DFT results

* Ga₂SbB₂As₅ in Imm2: r2SCAN average volume per atom 19.8 Å³/atom
* Be₂HgSSe₂ in Cmc2₁: r2SCAN bulk modulus 73 GPa